{"compound": "Al₂Cu", "space_group": "P3̄m1, #164", "method": "GGA-PBEsol", "density of electronic states g(E) within roughly 0.2 eV on either side of the Fermi level [states/eV per atom]": 0.245}
{"compound": "CdZn3S3Se", "space_group": "Cm", "system": "+1.6% biaxial strain in the (001) plane, other dimensions held", "method": "Stillinger-Weber (force field)", "energy difference ΔE with respect to the unstrained lattice [meV per atom]": 6.037, "mean in-plane normal stress in the tension-positive convention [GPa]": 2.660}
{"compound": "Fe₂OSe", "space_group": "P4/mmm, #123", "method": "rVV10", "remark": "not the ground state", "total magnetic moment per atom [μB/atom]": 1.48}
{"compound": "Mg₂ZrGeO₆", "space_group": "R3, #146", "method": "GGA-PBE", "mean atomic volume [Å3/atom]": 11.1}
{"compound": "Ag6AlSb", "space_group": "Pmm2", "system": "+2% uniaxial strain along [010]", "method": "vdW-DF-C09", "density of electronic states g(E) within roughly 0.2 eV on either side of the Fermi level [states/eV per atom]": 0.276}
{"compound": "LuAgV4O12", "space_group": "P-1", "system": "-1% biaxial strain in the (001) plane", "method": "GGA-PBEsol", "remark": "doubtful", "directional harmonic mean hole mass ⟨1/m_h*⟩⁻¹ [mₑ]": 5.536}
{"compound": "Li₂SrFe₂", "space_group": "P6₃/mmc, #194", "method": "GGA-PBE", "formation enthalpy [eV atom⁻¹]": 0.42}
{"compound": "VWMoSi₆", "space_group": "Fmm2, #42", "method": "r²SCAN", "density of electronic states g(E) within roughly 0.2 eV on either side of the Fermi level [states/eV per atom]": 0.316}